DFT results

When intact adsorbed SiH4 on fluorinated (001)-oriented m-HfO$_2$ slab with 7.6 bridge-bonded F atoms per nm² (coverage 0.95 × 10¹⁴ cm⁻²) is calculated with r2SCAN on r2SCAN+rVV10 geometries (remark: one of several forms of this termination; the surface is metastable, as it has a lower form), the adsorbate-induced VL shift vs. the surface before adsorption is -0.41 eV.
When reacted 3-hexyne (turned into C7H13 (with CH3 from the slab, on Si)) on amorphous SiO$_2$ slab with 2.1 –OSiMe3/nm² and 2.1 OH/nm² on its surface (coverage 0.69 × 10¹⁴ cm⁻²) is calculated with r2SCAN on r2SCAN+rVV10 geometries (remark: one small patch, and a learned potential made the glass; the surface is metastable, as it has a lower form; other products may be lower), the adsorbate-induced VL shift vs. the surface before adsorption is 0.00 eV.